WS2 (space group P63/mmc), sheet, 1 layer; rev-vdW-DF2; cleavage energy 0.4 J/m²